formula  case  theory  remark  vacuum-level shift upon adsorption (vs. the adsorbate-free surface) [eV]
α-cristobalite SiO2 (101) with silanol number α_OH = 4.9 nm⁻² (single silanols)  adsorbed product of the step O-HfCl3* + MeOH → O-HfCl2(OMe)* + HCl (earlier: HfCl4 binds at O-H and loses Cl as HCl), at a coverage of 0.61/nm²  r²SCAN on r²SCAN+rVV10 geometries  the product may have lower forms  0.29